First-principles data

* CaBi2O4 (R-3m): r2SCAN+rVV10 m*_DOS (electrons) 3.2 m_e, effective density of states in the conduction band at 300 K 1.4e+20 per cm³, spacing of the two lowest CBs 1.18 eV, hole effective mass 2.9 m_e, mh* (DOS) 8.3 m_e, VB effective density of states at 300 K 6e+20 per cm³
* tetragonal Ta4BAs (P4/mcc, no. 124): DFT-r2SCAN E_f -0.5 eV/atom
* Mg5ZnGa4 (P4/mmm): DFT-r2SCAN unscreened Drude plasma energy 9.37 eV, smallest principal Drude plasma energy ħω_p 9.29 eV, energy of the lowest-lying plasmon 12.95 eV, localised surface plasmon Q factor (−ε1/ε2) for 633 nm light 5.4, percentage of solar radiation absorbed by an opaque slab 13 %, visible light transmission (VLT) through a 10 nm film 36 %
* monoclinic OsO2F3 (Pc, no. 7): DFT-HSE06 theoretical VBM–CBM gap 2.4 eV